Task: estimate the DFT-PBEsol result for rhombohedral SiGe (R3̄m) (+0.75% (0001) biaxial strain).
Answer: calculated E_g (direct) 0.372 eV

Task: estimate the DFT-PBEsol result for trigonal Al₆P₄AsSb (P3m1) (remark: without LO-TO splitting).
Answer: highest Γ-point phonon frequency 452 1/cm